Computed values

According to DFT (r2SCAN), Sr substituting for Ca in CaRh3Sn2 in P6mm (1 in 6) has a substitution energy E$_{sub}$ of 0.05 eV.